Simulation summary

1. SrTiO3 (perovskite, 8 f.u. cell, 4 Ba in place of Sr), one quasi-random cell, (111) film at 0% biaxial strain, space group Cc, pseudocubic axes a ≤ b ≤ c: r2SCAN+rVV10 (remark: not checked against measurements; for one orientation of the dopants; omits the quantum motion that keeps real SrTiO3 non-polar; includes local shifts around the defects) average Ti polar off-centering along a 0.070 angstrom, average polar displacement of Ti along b 0.077 angstrom, c component of the average Ti polar displacement 0.077 angstrom
2. perovskite CaTiO3 where K substitutes for 1 Ca and Nb substitutes for 1 Ti, per 8 formula units, stress-free P1 structure, one SQS configuration, axes of the pseudocubic cell with a ≤ b ≤ c: LDA (remark: not checked against measurements; the perovskite cell's tilts and polarity may come from its cation order; includes local shifts around the defects) average Ti polar off-centering along a 0.010 angstrom, average polar displacement of Ti along b 0.013 angstrom, c component of the average Ti polar displacement 0.051 angstrom
3. (Nd, Al) co-substituted perovskite SrTiO3 (6 Nd on Sr sites and 6 Al on Ti sites per 8 formula units), one quasi-random cell, stress-free, space group Amm2, pseudocubic axes a ≤ b ≤ c: r2SCAN+rVV10 (remark: not checked against measurements; omits the quantum motion that keeps real SrTiO3 non-polar; includes local shifts around the defects) average Ti polar off-centering along a 0.000 angstrom, average polar displacement of Ti along b 0.017 angstrom, c component of the average Ti polar displacement 0.017 angstrom, formal-charge ionic polarization 0.9 μC cm⁻²
4. perovskite PbTiO3, (111) film at -2% biaxial strain, space group P1, pseudocubic axes a ≤ b ≤ c: r2SCAN+rVV10 (remark: not checked against measurements; functionals give different space groups; one mode may be slightly unstable) average Ti polar off-centering along a 0.079 angstrom, average polar displacement of Ti along b 0.095 angstrom, c component of the average Ti polar displacement 0.206 angstrom